When Al,W-codoped polar orthorhombic ZrO2 (Pca2₁) with 6.25% Al and 3.12% W on the cation sites (stress-free, one quasi-random Zr29Al2WO64 cell, uniform polarization reversal with the polar and spacer layers swapping roles) is calculated with r²SCAN+rVV10 (remark: not checked against measurements), the switching barrier Eb is 17.8 meV per formula unit, the E_reversed − E_initial (dopants fixed in place) is 7.2 meV per formula unit and the spontaneous polarization Ps (half the switched charge along c) is 40.1 μC cm⁻².
We ran r²SCAN on gallium antimonide (GaSb) (#216) (under a constant hydrostatic pressure of 4 GPa, in tension along [100], other stresses relaxed, stress and strain counted from the hydrostatic state) and found that its separation of the gallium–antimony neighbours most extended by the load at 12.5% applied tensile strain is 2.656 Å, its separation of the gallium–antimony neighbours most extended by the load at 15% applied tensile strain is 2.672 Å, its separation of the gallium–antimony neighbours most extended by the load at 17.5% applied tensile strain is 2.688 Å, its separation of the gallium–antimony neighbours most extended by the load at 20% applied tensile strain is 2.705 Å, its separation of the gallium–antimony neighbours most extended by the load at 22.5% applied tensile strain is 2.720 Å and its separation of the gallium–antimony neighbours most extended by the load at 25% applied tensile strain is 2.736 Å.
When an Os substitutional on Ti in tetragonal strontium titanate (#140) (net spin 3 μB at charge +1 and 2 μB at charge 0) is calculated with r²SCAN + one-dimensional multiphonon theory with HSE06 coupling (remark: depends on the cell's size; may include a distortion of the host itself; other routes probably dominate; such values missed their lab check badly, and real capture can be far faster), the direct multiphonon-emission cross section for valence-band hole capture at 300 K, q = 0 is 1.2e-20 cm².
When Ni randomly substituted for Cu in copper (Cu) (#225) (5.8 per 100 lattice sites, atoms at rest, averaged over directions) is calculated with PBEsol + Kubo-Greenwood, the residual resistivity ρ0 is 4.2 uOhm cm and the residual electrical resistivity normalized by defect concentration is 0.73 μΩ cm per % of sites.
We ran HISS + one-dimensional multiphonon theory with HSE06 coupling on antisite B on the N sublattice in boron nitride (BN) (#216) (net spin 1 μB at charge -1 and 0 μB at charge -2) (remark: such values missed their lab check badly, and real capture can be far faster) and found that its direct non-radiative multiphonon capture cross-section for electrons at 300 K, defect initially in charge state -1 is 4.1e-22 cm².
When the reaction HCOOH* → CHOH* + O* on Ru(10-15) precovered with 0.6 cymene per nm² (1.69 nm² cell, cymene: p-cymene) is calculated with harmonic transition-state theory on rev-vdW-DF2 (remark: this method missed its lab check on clean surfaces' barriers; an adsorbed state may be short-lived; the barrier may be far too high, as the path may not begin at the reactant's lowest pose; the search may have missed a lower arrangement of the layer), the log10(kf/s⁻¹) at 200 °C is 3.9, the log10(kf/s⁻¹) at 300 °C is 5.5 and the log10(kf/s⁻¹) at 400 °C is 6.6.
We ran r²SCAN+rVV10 on r²SCAN geometries on one impact of a neutral 25 eV Ar atom on pristine MgO(100) (incident along the normal, on a line that passes 1.09 Å from O at the top and 1.11 Å from Mg at the top, slab at 0 K, at the moment of the greatest force on the projectile) (remark: not checked against measurements; one trajectory, not a mean) and found that its potential energy change ΔE_pot from the resting slab and far-off projectile is 11.28 eV.
We ran GGA-PBEsol on anatase TiO2 co-doped with 1 In on Ti and 1 Cl on O sites per 16 formula units (lowest arrangement found, stress-free, space group Pm, the ideal anatase cell's axes a ≤ b) (remark: the same calculation in r2SCAN+rVV10 missed its lab check; the cell is polar, so this may be a frozen ferroelectric's response) and found that its soft-mode frequency (E ∥ a) is 249 cm⁻¹, its soft-mode frequency along the b axis is 47 cm⁻¹, its c-axis soft-mode frequency is 302 cm⁻¹, its soft-mode fraction of the ionic dielectric tensor component ε_ion,aa is 0.24, its relative weight of the soft mode in the phonon part of the permittivity (E ∥ b) is 0.26 and its relative contribution of the soft mode to the lattice dielectric constant along c is 0.28.
We ran r²SCAN+rVV10 on HCOOH on a fluorinated β-Ga2O3(010) slab with 2.9 terminal and 8.7 bridging F per square nanometre (coverage 0.73 per nm², intact) (remark: the surface is metastable, as it has a lower form) and found that its deformation energy of the surface is 0.40 eV, its E_def(adsorbate) is 0.16 eV, its interaction energy of adsorbate and substrate frozen in their adsorbed geometries is -2.24 eV, its nonlocal dispersion component of E_ads is -0.24 eV, its zero-point energy change upon adsorption (ΔZPE) is 0.07 eV and its highest harmonic ν̃ of the adsorbate is 3174 cm⁻¹.
When an intermediate of the gas-phase ligand exchange Mo(CH2CHCH2)Cp(CO)2 + AlI3 → MoCpI(CO)2 + Al(CH2CHCH2)I2 (singlet, with both the old and the new bonds) is calculated with PBE0-D3(BJ)//ωB97X-D3(BJ) (remark: not checked against measurements), the 298 K enthalpy referenced to the isolated reactants is -38.8 kJ/mol.
We ran r²SCAN on r²SCAN+rVV10 geometries on a surface O atom (bonded to 3 La, and to Si of the adsorbate; 0.5 Å above the adsorbate-free surface's top heavy atom) beside reacted SiHMe3 (split into C3H9Si (on O) and H (on La)) on clean hexagonal La2O3(0001) (coverage 0.83 per nm²) (remark: other products may be lower) and found that its Bader charge on O in the ground state is -1.56 e.
When an adlayer of chd on Al/Ru-terminated RuAl(110) (1.77 nm² cell, chd: 1,3-cyclohexadiene) is calculated with r²SCAN+rVV10//rev-vdW-DF2 (remark: not checked against measurements; the slab's lower magnetic state isn't used), the average adsorption energy per adsorbate at a coverage of 0.6 nm⁻² (negative if bound) is -2.30 eV, the average adsorption energy per adsorbate at a coverage of 1.1 nm⁻² (negative if bound) is -2.35 eV, the average adsorption energy per adsorbate at a coverage of 1.7 nm⁻² (negative if bound) is -2.34 eV, the average adsorption energy per adsorbate at a coverage of 2.3 nm⁻² (negative if bound) is -2.36 eV, the average adsorption energy per adsorbate at a coverage of 3.4 nm⁻² (negative if bound) is -1.73 eV and the average adsorption energy per adsorbate at a coverage of 3.9 nm⁻² (negative if bound) is -1.53 eV.